DFT results

| Compound | Symmetry | System | Theory | Remark | Result |
|---|---|---|---|---|---|
| MoSSe | Cm | sheet, 1 layer | HSE06@PBE | doubtful | E<sub>vac</sub> − E<sub>VBM</sub> 5.5 eV |
| MoNbSe<sub>4</sub> | Cm | - | r2SCAN+D3(BJ) | - | N(E) within ~0.2 eV of E<sub>F</sub> 0.541 states/eV per atom |
| FeNiB2 | Amm2 | (010) surface, 4.4 Å film | DFT-PBE | - | surface energy σ 2.9 J/m² |
| (010) ordered Mg<sub>0.5</sub>Cd<sub>0.25</sub>Zn<sub>0.25</sub>O surface | Cm | 8.4 Å thick film | DFT-r2SCAN | doubtful: it includes the strain energy of another functional's geometry | surface energy σ 1.2 J/m² |
| ordered Hf<sub>0.25</sub>Ti<sub>0.75</sub>Si<sub>0.75</sub>Ge<sub>0.25</sub> | Pm | Ti-site Zr (site 3 of 3), 1/12 substitution | DFT-r2SCAN | - | N(E) within ~0.4 eV of E<sub>F</sub> 0.354 states/eV per atom |
| In2TeSe | P1 | neutral Te-on-Se antisite (site 4 of 4), 32-atom cell, from the pure elements | DFT (LDA) | doubtful: it includes the strain energy of another functional's geometry | ΔE<sub>f</sub> 0.3 eV |
| Au<sub>3</sub>Na<sub>2</sub> | - | film, in (100) orientation,, about 7 Å thick, with palladium in place of the outermost gold | DFT-PBEsol | - | work function 3.9 eV |
| (010) Al<sub>2</sub>NiCo surface | Pmc2<sub>1</sub> | 14.8 Å thick film | DFT-PBEsol | - | ⟨d<sub>NN</sub>⟩ 2.350 angstrom; slab thickness between the outermost nuclei 14.26 angstrom; shortest interatomic contact 2.228 angstrom |